Fe7Ga in I4/mmm, on the lattice of Fe7Sn by TASK -> net magnetic moment μ 2.5 μB per atom
hexagonal intermetallic Ti3Cu2In3 in P-62m, +1.6% biaxial strain in the (0001) plane by DFT-PBEsol -> cell parameter a 7.247 Å, unit cell dimension c 3.008 Å, density ρ 7.467 g/cm3, mean nearest-neighbour (NN) spacing 2.715 Å, shortest Ti nearest-neighbour distance 2.661 Å, largest Ti–ligand distance in the first coordination shell 3.008 Å
tetragonal intermetallic Ti4TaAl5 in P4/mmm, +1.6% biaxial strain in the (001) plane by WC -> density of states within about 0.2 eV of the Fermi energy 0.842 states/eV per atom
cubic intermetallic MgMnRh2 in Fm-3m, on the lattice of MgTaRh2 by PET-OMat-S (machine-learned potential) -> K0 83 GPa